ScGaAl2N4 in Pmm2 by PET-OMat-S (machine-learned potential) (remark: without LO-TO splitting) → top zone-centre optical mode 684 1/cm
CaInScSe3 in No. 63 by MACE-MPA-0 (machine-learned potential) (remark: without LO-TO splitting) → top zone-centre optical mode 246 1/cm